First-principles data

| Compound | Symmetry | Method | Remark | Result |
|---|---|---|---|---|
| EuRuAl2 | Cmcm | PBE | - | max. atomic moment 6.61 Bohr magnetons; Js 0.00 T; Fermi-level spin polarization magnitude 0.0 %; FM stabilisation energy against the most favourable competing order -5 meV per magnetic atom |
| K7Gd4Cu4Mo8O40 | P1 | r2SCAN | the magnetic order is undecided | max. atomic moment 6.88 Bohr magnetons; Js 0.01 T; FM stabilisation energy against the most favourable competing order 0.0 meV per magnetic atom |
| CoFeTe2 | No. 164 | r2SCAN+rVV10 | - | max. atomic moment 3.10 Bohr magnetons; Js 0.00 T; Fermi-level spin polarization magnitude 0.0 %; FM stabilisation energy against the most favourable competing order -45 meV per magnetic atom |
| As4Cl5Cs7Fe4 | No. 123 | r2SCAN | - | max. atomic moment 2.92 Bohr magnetons; Js 0.00 T; Fermi-level spin polarization magnitude 0.0 %; FM stabilisation energy against the most favourable competing order -368 meV per magnetic atom |
| BaNiO4Pr | No. 129 | r2SCAN | 4f moments left out; the magnetic order is undecided | max. atomic moment 0.97 Bohr magnetons; Js 0.12 T; Fermi-level spin polarization magnitude 76 %; FM stabilisation energy against the most favourable competing order 1 meV per magnetic atom |
| Fe3NV | No. 123 | r2SCAN | - | max. atomic moment 2.77 Bohr magnetons; Js 1.55 T; Fermi-level spin polarization magnitude 39 %; FM stabilisation energy against the most favourable competing order 62 meV per magnetic atom |
| Cr5F13 | P21/m | r2SCAN+U | - | max. atomic moment 2.85 Bohr magnetons; Js 0.00 T; FM stabilisation energy against the most favourable competing order -81 meV per magnetic atom |
| PbSc2 | No. 139 | r2SCAN | - | max. atomic moment 0.36 Bohr magnetons; Js 0.11 T; Fermi-level spin polarization magnitude 58 %; FM stabilisation energy against the most favourable competing order 6 meV per magnetic atom |